According to HISS, a sheet of ZnTe [R-3m] (1 layer) has an EA of 3.6 eV. Measurements on ZnTe (cubic, F-43m) find an electron affinity of 3.5 eV.
According to MS-PBEl, a (010)-oriented surface of WYN3 [C2/m] (7.1 Å film) has an EA of 3.4 eV.
According to PBEsol, a (101)-oriented surface of SnCaS2 [P4/nmm] (7.6 Å film) has an EA of 4.0 eV.
According to r2SCAN, a (11-20)-oriented surface of TlAsF6 [R-3] (11.3 Å film) has an EA of 3.7 eV.
At the PBEsol level, a (100)-oriented surface of LaSeCl [Pnma] (11.3 Å film) shows an EA of 4.4 eV.
According to PBEsol, a (110)-oriented surface of LaPSe [Pnma] (10.3 Å film) has an EA of 3.4 eV.
According to HSE06, a (111) film of ZrRb2Br6 (about 12 Å thick (on the ordered crystal's own axes)) has an EA of 3.1 eV.
According to HISS, a (100)-oriented surface of HgCdSSe [Pmn21] (4.2 Å film) has an EA of 3.6 eV.
At the r2SCAN level, Te substituting for Se (site 2 of 5) in a sheet of W2Mo3Se10 (1 in 20) (remark: doubtful) shows an EA of 3.8 eV.
At the HSE06 level, the (001) surface of CdGa2SnO6 [C2/c] (11.1 Å film) shows an EA of 4.8 eV.
According to HSEsol, a (100)-oriented surface of Cr2CaSrO8 [I-4m2] (7.4 Å film) has an EA of 4.2 eV.
At the rMS-RPBEl level, the Te_Se defect in a sheet of Th2S2SeH2 (1 in 4) shows an EA of 4.1 eV.
At the PBEsol level, a (001)-oriented surface of GaFrS2 [C2/c] (8.2 Å film) shows an EA of 2.8 eV.
At the LDA level, a (010)-oriented surface of AlInPSb [Cc] (17.0 Å film) shows an EA of 4.2 eV.
According to WC, a (010)-oriented surface of AgLaSrSTe2 [Cmcm] (21.6 Å film) has an EA of 2.5 eV.
At the PBEsol level, a (100)-oriented surface of AlGaSb2 [Pca21] (15.0 Å film) shows an EA of 4.3 eV.
At the PBEsol level, a (100)-oriented surface of BaSbO2Cl [Cmcm] (11.6 Å film) shows an EA of 3.0 eV.
According to PBEsol, a (11-20)-oriented surface of PdAs2O6 [P-31m] (9.8 Å film) has an EA of 6.4 eV.
At the SOGGA level, a (010)-oriented surface of Pt2TaSe3Te3 [Cm] (7.7 Å film) shows an EA of 4.8 eV.
According to PBEsol, the (010) surface of CoPTe [Pca21] (11.6 Å film) has an EA of 4.6 eV.
According to PBEsol, the (11-20) surface of Zr2N2Te [P63/mmc] (5.5 Å film) has an EA of 4.6 eV.
According to PBEsol, a (10-10)-oriented surface of SnCdRb2Cl6 [R-3] (4.4 Å film) has an EA of 2.5 eV.
At the PBEsol level, a (100)-oriented surface of Sr4SbBr5 [C2/m] (9.2 Å film) shows an EA of 2.1 eV.
At the N12-SX level, a sheet of InYSe3 [P3m1] (1 layer) (remark: doubtful) shows an EA of 6.1 eV.
According to PBEsol, a (100)-oriented surface of Ge2STe [P21/m] (11.5 Å film) has an EA of 3.6 eV.
At the HSE06 level, a sheet of Sn5Ge3O8 [Pmm2] (1 layer) shows an EA of 3.1 eV.
At the r2SCAN level, the (110) surface of BeH2 [I-42d] (13.9 Å film) shows an EA of 3.3 eV.
At the r2SCAN+D3(BJ) level, a (010)-oriented surface of NaC [Immm] (13.5 Å film) shows an EA of 2.1 eV.
At the rSCAN level, a (11-20)-oriented surface of wurtzite CuH (5.7 Å film) shows an EA of 3.4 eV.
At the r2SCAN level, a (11-20)-oriented surface of BaNa4As2 [R-3m] (12.5 Å film) shows an EA of 2.6 eV.
At the PBEsol level, the (110) surface of Mg2STe [I-42d] (10.7 Å film) shows an EA of 3.3 eV.
According to TM, a sheet of Ga2Mg2S2Se3 [P-3m1] (2 layers) has an EA of 3.9 eV.